Rb2O2H2SeCl4 (space group Cmc21), electrons | HSE06 + spin-orbit coupling | 300 K Seebeck coefficient when doped to 1e+18 carriers per cubic centimeter -625 uV/K | 300 K Seebeck coefficient when doped to 1e+19 carriers per cubic centimeter -428 uV/K | 300 K Seebeck coefficient when doped to 1e+20 carriers per cubic centimeter -236 uV/K | 300 K Seebeck coefficient when doped to 1e+21 carriers per cubic centimeter -80 uV/K
RhAsS (space group Pca21), for T = 300 K | r2SCAN | upper cut-off frequency enclosing 50% of the integrated spectral thermal conductivity κ(ω) 89 cm⁻¹ | upper cut-off frequency enclosing 90% of the integrated spectral thermal conductivity κ(ω) 155 cm⁻¹
dhcp cobalt | PBEsol | current-weighted MFP at 300 K 58 nm | spin polarisation of the current towards the majority spin 89 %
CaAl2Sb2O7 (space group R32) | r2SCAN | dimensionless Fröhlich coupling strength for electrons 3.07 | electron polaron stabilization energy 176 meV | Fröhlich α (holes) 4.21 | hole-polaron binding energy Eb 243 meV | average LO phonon energy 54 meV
BaNd2CuO5 (space group P4/mbm) | r2SCAN | highest lattice vibrational frequency 650 cm⁻¹ | phonon band center 268 cm⁻¹ | Debye temperature from the first moment of the phonon density of states 514 K | max. phononic bandgap width 0 cm⁻¹ | energy of zero-point lattice vibrations 49.8 meV per atom | cV(298 K) 0.335 J g⁻¹ K⁻¹
CaLu2O4 (space group Pnma), at 300 K | r2SCAN | median group velocity of heat-carrying phonons along the direction of lowest thermal conductivity 2.1 km s⁻¹ | median phonon scattering time for heat-carrying modes in the direction of poorest heat conduction 15 ps
Cd2TeS (space group P-4m2) | r²SCAN+rVV10 and r²SCAN | average LO phonon energy 29 meV
BaBe2Si2O7 (space group Pmn21), for T = 600 K | r2SCAN | phonon frequency below which 50% of the heat is carried for a grain size of 100 nm 159 cm⁻¹ | phonon frequency below which 90% of the heat is carried for a grain size of 100 nm 556 cm⁻¹
YMgAlS4 (space group Imma) | r2SCAN | highest longitudinal-optic (LO) polar mode frequency 457 cm⁻¹
AgSn2(PO4)3 (space group R-3c), electrons | HSE06 + spin-orbit coupling | 300 K Seebeck coefficient when doped to 1e+18 carriers per cubic centimeter -380 uV/K | 300 K Seebeck coefficient when doped to 1e+19 carriers per cubic centimeter -192 uV/K | 300 K Seebeck coefficient when doped to 1e+20 carriers per cubic centimeter -57 uV/K
Ba2ZnMoN4 (space group Pmmn) | r2SCAN (remark: without LO-TO splitting) | highest phonon wavenumber at q = 0 (without LO–TO splitting) 913 cm⁻¹
Pb4Zr3TiO12 (space group I4mm) | r2SCAN | average high-frequency dielectric constant ε∞ 5.67